formula  symmetry  theory  remark  ΔE relative to the P-6 configuration [meV atom⁻¹]
Zr3PtNiAgAl3  P-62m, #189  HISS  doubtful: it includes the strain energy of another functional's geometry  -7.100
Y3IrCuNiAl3  P-62m, #189  HSE06  doubtful: it includes the strain energy of another functional's geometry  -3.570
zirconium iridium bismuth antimonide Zr6IrBiSb  P-62m, #189  OFR2  doubtful: it includes the strain energy of another functional's geometry  0.674